Computed values

amorphous Al2O3 surface with an OH density of 7.2 nm⁻², reaction O-H* + Ru(EtCp)2 → O-Ru(EtCp)* + EtCpH (Ru(EtCp)2 = bis(ethylcyclopentadienyl)ruthenium) at a full inhibitor layer of bis(dimethylamino)dimethylsilane (bound by SiMe2(NMe2)2 + H* → SiC4H12N* + C2H7N; 1.8 per nm²), supercell area 1.11 nm², p_gas = 10 Pa; transition-state theory on HSE06-D3(BJ)//r²SCAN+rVV10 (remark: not checked against measurements; one patch of a glass that a learned potential made; the slab has a lower form; with estimated vibrations); log10 of net reaction events per site per second at 150 °C, disregarding competing reactions -38.5; log10 of net reaction events per site per second at 250 °C, disregarding competing reactions -31.6; log10 of net reaction events per site per second at 350 °C, disregarding competing reactions -26.9
Sr-Mo co-doped m-ZrO2 (P21/c), 6.25 cat% Sr and 6.25 cat% Mo, fully relaxed Zr28Sr2Mo2O64 supercell, one special quasi-random structure; r²SCAN+rVV10 (remark: not checked against measurements); Hill average of the bulk modulus, KH 137 GPa; VRH shear modulus 81 GPa
vanadium film strained to the in-plane lattice constant of monolayer WS2; DFT (PBEsol) (remark: the same calculation in r2SCAN+rVV10 missed its lab check on wetting; the program warned about an electronic state); adsorption energy per atom of the first monolayer, free-atom reference (positive = exothermic) 4.23 eV
near-interfacial V_O defect with one N atom added, a-Al2O3 on a-InGa3Zn2O8, 0.7 Å deep in a-Al2O3, measured from interface 1; hybrid DFT (HSE06) (remark: one site in one model; a lower structure may be missing; a lower electronic state wasn't relaxed; includes a wider rearrangement of the stack; its depth differs with its charge; not checked against measurements); Eb(N) at EF = EV of a-InGa3Zn2O8 (vs. free N atom, Eb > 0 means bound) 1.98 eV
Ru(CH3)_ads on ruthenium (0001); rev-vdW-DF2; net charge of the adsorbed species by Bader analysis -0.02 e; ΔΦ upon adsorption (1 adsorbate per 1.02 nm²) -0.26 eV; top harmonic vibrational frequency of the adsorbed species 3005 cm-1
wurtzite ZnO, V_O center, total magnetic moment 0 μB for q = +2 and 1 μB for q = +1; DD-r²SCAN (remark: one charge is never the lowest (negative U)); (+2/+1) thermodynamic transition level above the valence band edge 2.40 eV; (+2/+1) thermodynamic transition level below the conduction band edge 0.95 eV
gas-phase dissociation V(O)Me2 → V(O)Me + CH3; ωB97M-V//ωB97X-D3(BJ) (remark: not checked against measurements); dissociation energy at 0 K 2.45 eV
α-quartz SiO2 in P3_221, Be_Si center, total magnetic moment 1 μB for q = -1 and 0 μB for q = -2; HISS; ΔQ in the one-dimensional configuration coordinate diagram (-1/-2) 2.98 amu^½ Å; maximum displacement of any atom between the q = -1 and q = -2 geometries 0.28 Å
non-crystalline In–Ga–Zn oxide with [In]:[Ga]:[Zn] = 2:1:1, In atom (bonded to 5 O; 3.83 Å from the defect) at interstitial H (charge -1; as H on metal; nearest metals In at 1.7 Å, Zn at 2.3 Å, Ga at 3.0 Å, In at 3.4 Å and In at 3.4 Å); DFT (r2SCAN) (remark: not checked against measurements; a learned potential made the glass; usually not the lowest form at this charge; without the cell's charged background, about 0.2 eV higher per unit of positive charge; with the core hole its sign may differ); In 1s binding energy shift in the initial-state approximation, relative to the In mean in the pristine film -0.01 eV; initial-state indium 1s core-electron binding energy minus that of the same atom without the defect -0.22 eV
bare Mo(110), inhibitor layer of (dimethylamino)dimethyl(octyl)silane (bound by SiMe2(nOct)(NMe2) → SiC12H28N* + ½ H2), 1.54 nm² cell; r²SCAN+rVV10 (remark: this method missed its lab check on layers' densities and losses); saturation coverage, until sites run out or further molecules gain over 1.7 eV less than the first 2.6 molecules per nm²
adsorbed HCHO on Ni–Si-terminated NiSi(010) (lattice constants ordered b < a < c); rev-vdW-DF2 (remark: this method missed its lab check on binding energies); harmonic free energy of adsorption at 10 Pa and 200 °C -1.05 eV; harmonic free energy of adsorption at 10 Pa and 300 °C -0.79 eV; harmonic free energy of adsorption at 10 Pa and 400 °C -0.53 eV
F atom loss from gaseous SiHFBr to form SiHBr; PBE0-D3(BJ)//ωB97X-D3(BJ) (remark: not checked against measurements); dissociation energy at 0 K 5.09 eV